regular near-interface C-C bond in SiO2/polar-face 4H-SiC (model 4), 1.1 Å into the 4H-SiC from interface 1, the Si face, (0001), of 4H-SiC against SiO2, at a site bonded to 1 C + 3 Si; HSE06 (remark: one site in one model); shortest distance across the site, C-C (charge state -1): 2.59 Å